{"formula": "interstitial H near Si3N4-covered polar faces of GaN", "case": "3.7 Å into the GaN from interface 1, the Ga face, (0001), of GaN against Si3N4, bonded to 1 N at charge +1, bonded to 2 Ga at charge -1", "xc": "r2SCAN meta-GGA", "remark": "one site in one model; its depth differs with its charge; the same calculation in HSE06 missed its lab check", "+1/-1 trap level above the GaN valence band edge [eV]": 2.22}
{"formula": "gallium vacancy in the vicinity of the interface between a pseudomorphic Al0.25Ga0.75N layer and GaN(0001)", "case": "4.2 Å into the GaN from interface 2, the N face, (000-1), of GaN against Al0.25Ga0.75N, at a site bonded to 4 N", "xc": "HSE06 hybrid DFT", "remark": "one site in one model; a metastable level; the defect moves or rebonds away from this site; a broken-symmetry spin state; this method missed its lab check", "+2/+1 trap level above the GaN valence band edge [eV]": 0.94, "trap depth below the GaN conduction band edge, +2/+1 transition [eV]": 2.27, "+2/+1 trap level above the Al0.25Ga0.75N valence band edge [eV]": 1.12, "trap depth below the Al0.25Ga0.75N conduction band edge, +2/+1 transition [eV]": 2.60}
{"formula": "N_O centre near the interface of Al2O3-capped GaN(0001)", "case": "1.8 Å into the amorphous Al2O3 from interface 2, the N face, (000-1), of GaN against Al2O3, at a site bonded to 3 Al", "xc": "r2SCAN meta-GGA", "remark": "one site in one model; one charge is only metastable; the glass itself may hold the carrier; includes a wider rearrangement of the stack; the same calculation in HSE06 missed its lab check", "+2/+1 trap level above the GaN valence band edge [eV]": -0.03, "+2/0 trap level above the GaN valence band edge [eV]": -0.12}
{"formula": "N on O's site near the interface of SiO2 on the polar faces of GaN", "case": "2.6 Å into the amorphous SiO2 from interface 2, the N face, (000-1), of GaN against SiO2, at a site bonded to 2 Si", "xc": "HISS", "remark": "one site in one model; the same calculation in HSE06 missed its lab check", "+1/0 trap level above the GaN valence band edge [eV]": 1.43, "0/-1 trap level above the GaN valence band edge [eV]": 2.64}
{"formula": "O-vacancy defect near the interface between HfO2 and GaN(0001)", "case": "1.9 Å into the amorphous HfO2 from interface 2, the N face, (000-1), of GaN against HfO2, at a site bonded to 2 Hf", "xc": "HSE06 hybrid DFT", "remark": "one site in one model; one charge is only metastable; this method missed its lab check", "+1/0 trap level above the GaN valence band edge [eV]": 3.37, "trap depth below the GaN conduction band edge, +1/0 transition [eV]": -0.16, "+1/0 trap level above the valence band edge of amorphous HfO2 [eV]": 4.15, "depth of the (+1/0) defect level below the conduction band edge of amorphous HfO2 [eV]": 1.40, "0/-1 trap level above the GaN valence band edge [eV]": 3.46, "trap depth below the GaN conduction band edge, 0/-1 transition [eV]": -0.25}
{"formula": "interstitial H atom near the interface of Al2SiO5 with GaN(0001)", "case": "2.8 Å into the amorphous Al2SiO5 from interface 2, the N face, (000-1), of GaN against Al2SiO5, bonded to 1 O at charge +1, bonded to 1 Al at charge -1", "xc": "TASK", "remark": "one site in one model; its depth differs with its charge; the same calculation in HSE06 missed its lab check", "+1/-1 trap level above the GaN valence band edge [eV]": 2.84}